r²SCANh gives Ga$_{16}$Bi$_{8}$TeS$_{31}$ (#1) a calculated band-gap energy of 3.24 eV.